{"formula": "CdBeGeS₃O", "sg": "P1", "xc": "DFT-HSE06", "mixing enthalpy with respect to I4̄ BeCdGeO₄ and I4̄ BeCdGeS₄ [meV/atom]": 37.50}